First-principles data

RbFe2AuBr8 (P-1) was studied in r²SCAN+U+rVV10, where its CBM effective mass equals 19.00 m0.